Simulation summary

Experimentally, unstrained SZn (phase not stated) has a band gap of 3.6 eV (bulk). vdW-DF-C09 gives 15R-SZn in R3m (-0.75% [0001] uniaxial strain) a calculated electronic band gap of 2.29 eV.

CAM-B3LYP predicts that Cd3Hg4SSe6 in Cm has a calculated electronic band gap of 2.77 eV.